ωB97M-V//ωB97X-D3(BJ) run on the gas-phase reaction HfCpCl3 + Si(OH)(OSiH3)3 → HfCp(OH)Cl2 + SiCl(OSiH3)3, second reactant: a molecular model of a lone silanol; surface modeled: silica (remark: not checked against measurements) finished: Gibbs free energy of the products relative to the reactants at 200 °C and 1 bar = 40.7 kJ/mol, Gibbs free energy of the products relative to the reactants at 300 °C and 1 bar = 41.0 kJ/mol, Gibbs free energy of the products relative to the reactants at 400 °C and 1 bar = 41.3 kJ/mol